Simulation summary

1. Nb4ZrN5 (Immm): PET-MAD-S 1.6 (machine-learned potential) volume per atom 11.1 Å3/atom
2. β-LiPb: LDA single-crystal elastic constant C44 17.91 GPa, Poisson's ratio (Voigt–Reuss–Hill average) 0.346, longitudinal wave velocity of the polycrystalline aggregate 2.633 km/s, transverse elastic wave velocity in the polycrystal 1.277 km/s, Debye temperature derived from elastic moduli 155.8 K